First-principles data

Ta(CH$_3$)$_2$F$_3$ + Al(CH$_3$)$_3$ → Ta(CH$_3$)$_3$F$_2$ + Al(CH$_3$)$_2$F (gas-phase ligand exchange); PW6B95-D3(BJ)//ωB97X-D3(BJ) (remark: not checked against measurements); molar reaction enthalpy Δ$_r$H at T = 298 K -17.1 kJ mol⁻¹
gas-phase abstraction MoH2(EtCp)2 + CH3 → MoH(EtCp)2 + CH4; PBE0-D3(BJ)//ωB97X-D3(BJ) (remark: the same calculation in ωB97M-V missed its lab check on transition metals' reaction enthalpies); molar reaction enthalpy Δ$_r$H at T = 298 K -155.6 kJ mol⁻¹
homogeneous gas-phase silylation step CoCl$_2$ + SiHCl$_3$ → Co(SiCl$_3$)Cl + HCl; ωB97M-V//ωB97X-D3(BJ) (remark: not checked against measurements; a ground state's spin is unsure); molar reaction enthalpy Δ$_r$H at T = 298 K 137.7 kJ mol⁻¹; ΔG of reaction at 100 °C and 1 bar 137.3 kJ mol⁻¹; ΔG of reaction at 200 °C and 1 bar 137.7 kJ mol⁻¹; ΔG of reaction at 300 °C and 1 bar 138.1 kJ mol⁻¹; ΔG of reaction at 400 °C and 1 bar 138.6 kJ mol⁻¹
gas-phase protolysis Ni(EtCp)2 + N2H4 → Ni(NH2NH)(EtCp) + EtCpH, EtCpH: 1-ethylcyclopentadiene; ωB97M-V//ωB97X-D3(BJ) (remark: this method missed its lab check on transition metals' reaction enthalpies); molar reaction enthalpy Δ$_r$H at T = 298 K 104.0 kJ mol⁻¹; ΔG of reaction at 100 °C and 1 bar 101.4 kJ mol⁻¹; ΔG of reaction at 200 °C and 1 bar 100.5 kJ mol⁻¹; ΔG of reaction at 300 °C and 1 bar 99.5 kJ mol⁻¹; ΔG of reaction at 400 °C and 1 bar 98.5 kJ mol⁻¹
the gas-phase protolysis MoClF5 + HCl → MoCl2F4 + HF; r2SCAN-D4//ωB97X-D3(BJ) (remark: the same calculation in ωB97M-V missed its lab check on transition metals' reaction enthalpies); molar reaction enthalpy Δ$_r$H at T = 298 K 30.0 kJ mol⁻¹
gas-phase PH$_3$ activation by Pt(CH$_3$)$_2$ through oxidative addition to yield PtH(CH$_3$)$_2$(PH$_2$); ωB97M-V//ωB97X-D3(BJ) (remark: this method missed its lab check on transition metals' reaction enthalpies; a species has a lower, rearranged form; strong spin-orbit coupling is left out; a species is a high-lying triplet, not what would really form); molar reaction enthalpy Δ$_r$H at T = 298 K 71.8 kJ mol⁻¹; ΔG of reaction at 100 °C and 1 bar 119.0 kJ mol⁻¹; ΔG of reaction at 200 °C and 1 bar 131.5 kJ mol⁻¹; ΔG of reaction at 300 °C and 1 bar 143.7 kJ mol⁻¹; ΔG of reaction at 400 °C and 1 bar 155.6 kJ mol⁻¹
gas-phase abstraction reaction between Rh(Me-amd)(CO)$_2$ and CH$_3$ producing Rh(CH$_3$NC(CH$_3$)NCH$_2$)(CO)$_2$ plus CH$_4$, Me-amd: N,N'-dimethylacetamidinate; ωB97M-V//ωB97X-D3(BJ) (remark: this method missed its lab check on transition metals' reaction enthalpies); molar reaction enthalpy Δ$_r$H at T = 298 K -81.8 kJ mol⁻¹; ΔG of reaction at 100 °C and 1 bar -76.2 kJ mol⁻¹; ΔG of reaction at 200 °C and 1 bar -74.9 kJ mol⁻¹; ΔG of reaction at 300 °C and 1 bar -73.5 kJ mol⁻¹; ΔG of reaction at 400 °C and 1 bar -72.1 kJ mol⁻¹
the gas-phase oxidative addition Rh(CH2CHCH2)(CO)2 + H2S → RhH(CH2CHCH2)(SH)(CO)2; PW6B95-D3(BJ)//ωB97X-D3(BJ) (remark: the same calculation in ωB97M-V missed its lab check on transition metals' reaction enthalpies; a species has a lower, rearranged form; the path may end in a higher isomer of the product); molar reaction enthalpy Δ$_r$H at T = 298 K 22.1 kJ mol⁻¹
the gas-phase protolysis HfCl4 + CH3CH(CH3)OH → Hf(CH3CH(CH3)O)Cl3 + HCl; ωB97M-V//ωB97X-D3(BJ) (remark: this method missed its lab check on transition metals' reaction enthalpies); molar reaction enthalpy Δ$_r$H at T = 298 K -11.9 kJ mol⁻¹; ΔG of reaction at 100 °C and 1 bar -10.5 kJ mol⁻¹; ΔG of reaction at 200 °C and 1 bar -9.3 kJ mol⁻¹; ΔG of reaction at 300 °C and 1 bar -8.0 kJ mol⁻¹; ΔG of reaction at 400 °C and 1 bar -6.8 kJ mol⁻¹
the gas-phase oxidative addition Ru(PhEt) + SiHCl3 → RuH(SiCl3)(PhEt), PhEt: ethylbenzene; r2SCAN-D4//ωB97X-D3(BJ) (ωB97X-V for some structures) (remark: the same calculation in ωB97M-V missed its lab check on transition metals' reaction enthalpies; an atom bridges the metal and another atom in the product); molar reaction enthalpy Δ$_r$H at T = 298 K -279.2 kJ mol⁻¹
gas-phase abstraction Ru(p-cymene)(trimethylenemethane) + CH$_3$ → Ru(cyclo[C(CH(CH$_3$)$_2$)CHCHC(CH$_2$)CHCH])(trimethylenemethane) + CH$_4$, cymene: p-cymene, tmm: trimethylenemethane; r2SCAN-D4//ωB97X-D3(BJ) (remark: the same calculation in ωB97M-V missed its lab check on transition metals' reaction enthalpies); molar reaction enthalpy Δ$_r$H at T = 298 K -63.3 kJ mol⁻¹
gas-phase protolysis Ru(CH3)Cp(CO)2 + HI → Ru(CH3)I(CO)2 + CpH; r2SCAN-D4//ωB97X-D3(BJ) (remark: the same calculation in ωB97M-V missed its lab check on transition metals' reaction enthalpies); molar reaction enthalpy Δ$_r$H at T = 298 K 85.8 kJ mol⁻¹
the gas-phase protolysis Ru(Me-amd)2(CO)2 + (CH3)2NNH2 → Ru(CH3N(CH3)NH)(Me-amd)(CO)2 + HMe-amd, HMe-amd: N,N'-dimethylacetamidine, Me-amd: N,N'-dimethylacetamidinate; ωB97M-V//ωB97X-D3(BJ) (remark: this method missed its lab check on transition metals' reaction enthalpies); molar reaction enthalpy Δ$_r$H at T = 298 K 53.0 kJ mol⁻¹; ΔG of reaction at 100 °C and 1 bar 51.7 kJ mol⁻¹; ΔG of reaction at 200 °C and 1 bar 50.1 kJ mol⁻¹; ΔG of reaction at 300 °C and 1 bar 48.3 kJ mol⁻¹; ΔG of reaction at 400 °C and 1 bar 46.2 kJ mol⁻¹
insertion channel of the gas-phase SiF$_2$ + Sn(CH$_3$)$_4$ reaction leading to Sn(SiF$_2$CH$_3$)(CH$_3$)$_3$; CCSD(T)//ωB97X-D3(BJ); molar reaction enthalpy Δ$_r$H at T = 298 K -169.5 kJ mol⁻¹
gas-phase abstraction Ti(CH3)2Cp2 + OH → Ti(CH2)(CH3)Cp2 + H2O; PBE0-D3(BJ)//ωB97X-D3(BJ) (remark: the same calculation in ωB97M-V missed its lab check on transition metals' reaction enthalpies); molar reaction enthalpy Δ$_r$H at T = 298 K -88.0 kJ mol⁻¹
gas-phase oxidative addition Ir(C2H4)Cp + CH4 → IrH(C2H4)(CH3)Cp; ωB97M-V//ωB97X-D3(BJ) (remark: this method missed its lab check on transition metals' reaction enthalpies); molar reaction enthalpy Δ$_r$H at T = 298 K -98.1 kJ mol⁻¹; ΔG of reaction at 100 °C and 1 bar -42.8 kJ mol⁻¹; ΔG of reaction at 200 °C and 1 bar -28.0 kJ mol⁻¹; ΔG of reaction at 300 °C and 1 bar -13.5 kJ mol⁻¹; ΔG of reaction at 400 °C and 1 bar 0.9 kJ mol⁻¹